Calculated properties

At the DFT (r2SCAN) level, the Ge_Ga–Fe_Ga pair in beta-gallia [C2/m, No. 12] (in its lowest form at each charge) (remark: its two charges lie on unlike sites or axes; not checked against measurements) shows a (+/0) level relative to the valence band maximum of 2.74 eV, a pressure coefficient of the (+1/0) charge transition level with respect to the valence band edge of 17 meV/GPa and a pressure coefficient of the energy separation from the (+1/0) level up to the CBM of 28 meV/GPa.
According to G0W0@r2SCAN + r2SCAN relaxation energies, the point defect Pt_C in orthorhombic silicon carbodiimide nitride [Aea2, No. 41] (remark: spin-orbit coupling matters here, and is left out; less sure for a partly filled d or f shell; the host's gap may be too narrow; not converged with the cell's size; not checked against measurements) has a (0/-) level relative to the valence band maximum of 3.71 eV.
According to DD-r2SCAN, the point defect Ni_La in hexagonal lanthanum(III) oxide (net spin 3 μB at charge 0 and 2 μB at charge -1) has a (0/-) level relative to the valence band maximum of 2.01 eV and a (0/-) level's depth below the conduction band minimum of 4.02 eV.
At the DFT (r2SCAN) level, the point defect Mo_Zn in wurtzite zinc(II) oxide (net spin 1 μB at charge +3 and 2 μB at charge +2) (remark: this method missed its lab check) shows a (3+/2+) level relative to the valence band maximum of 0.35 eV and a (3+/2+) level's depth below the conduction band minimum of 0.91 eV.
At the hybrid DFT (HSE06) level, the point defect P_i in tetragonal Al2SbAs [P-4m2, No. 115] (an ordered alloy) (remark: a lower state may be missing; spin-orbit coupling matters here, and is left out; this method missed its lab check) shows a (+/0) level relative to the valence band maximum of 0.45 eV, a (+/0) level's depth below the conduction band minimum of 0.89 eV, a (0/-) level relative to the valence band maximum of 0.74 eV and a (0/-) level's depth below the conduction band minimum of 0.60 eV.
At the HISS level, the point defect Ti_C in cubic diamond (carbon) (net spin 1 μB at charge +1 and 0 μB at charge 0) (remark: this method missed its lab check) shows a (+/0) level relative to the valence band maximum of 0.30 eV and a (+/0) level's depth below the conduction band minimum of 5.72 eV.
According to DFT (r2SCAN), the point defect Va_O in zircon-type ZrSiO4 (net spin 1 μB at charge +1 and 0 μB at charge 0) (remark: one charge is never the lowest (negative U); this method missed its lab check) has a (+/0) level relative to the valence band maximum of 2.24 eV and a (+/0) level's depth below the conduction band minimum of 3.00 eV.
At the hybrid DFT (HSE06) level, the point defect N_i in HZO [Pc, No. 7] (net spin 1 μB at charge 0 and 0 μB at charge -1) shows a (0/-) level relative to the valence band maximum of 2.67 eV and a (0/-) level's depth below the conduction band minimum of 2.95 eV.
At the DFT (r2SCAN) level, interstitial H in 2H-WSe2 [P63/mmc] (net spin 0 μB at charge +1 and 1 μB at charge 0) (remark: this method missed its lab check) shows a (+/0) level relative to the valence band maximum of 0.99 eV and a (+/0) level's depth below the conduction band minimum of 0.09 eV.
At the DFT (r2SCAN) level, the point defect Co_Al in alpha-aluminium oxide [R-3c, No. 167] (net spin 2 μB at charge 0 and 3 μB at charge -1, in a metastable form at charge 0) (remark: a lower electronic state was found; this method missed its lab check) shows a (0/-) level relative to the valence band maximum of 2.30 eV and a (0/-) level's depth below the conduction band minimum of 4.85 eV.
According to hybrid DFT (HSE06), Nb on Zr's site next to Sr on Zr's site in monoclinic ZrO2 [P21/c] (in its lowest form at each charge) (remark: the pair may not be bound; not checked against measurements) has a (2-/3-) level relative to the valence band maximum of 4.89 eV, a pressure coefficient of the (-2/-3) charge transition level with respect to the valence band edge of 27 meV/GPa and a pressure coefficient of the energy separation from the (-2/-3) level up to the CBM of -31 meV/GPa.
At the DD-r2SCAN level, the Si_i–Sb_Si pair in diamond cubic silicon [Fd-3m, No. 227] (net spin 1 μB at charge +2 and 0 μB at charge +1) (remark: it has rearranged away from the named sites; the pair isn't bound at some charges) shows a (2+/+) level relative to the valence band maximum of 0.27 eV and a (2+/+) level's depth below the conduction band minimum of 0.88 eV.
At the G0W0@r2SCAN + r2SCAN+rVV10 relaxation energies level, interstitial Pd in As2Se3 [C2/m] (remark: a lower state may be missing; less sure for a partly filled d or f shell; a charge may not be stable; not converged with the cell's size; not checked against measurements) shows a (2+/0) level relative to the valence band maximum of 0.23 eV.
At the r2SCAN+rVV10 with HSE06 band edges + a hydrogenic model with r2SCAN's band mass level, interstitial Au in In3AlAs4 [P-43m] (an ordered alloy) (remark: a lower state may be missing; spin-orbit coupling matters here, and is left out; less sure for a partly filled d or f shell) shows a (+/0) level relative to the valence band maximum of 1.03 eV and a (+/0) level's depth below the conduction band minimum of 0.00 eV.
According to r2SCAN+rVV10 with HSE06 band edges + a hydrogenic model with r2SCAN's band mass, the point defect I_Se in tetragonal MgZnSe2 [P-4m2, No. 115] (an ordered alloy) (remark: the host's gap may be too narrow; this method missed its lab check) has a (+/0) level relative to the valence band maximum of 2.90 eV and a (+/0) level's depth below the conduction band minimum of 0.04 eV.
According to DFT (r2SCAN), an extra Mg atom in amorphous SiOCN with 11% H (mean over cells' lowest sites) (remark: not checked against measurements; the glass is a bond-switching model) has a (2+/0) level relative to the valence band maximum of 1.94 eV.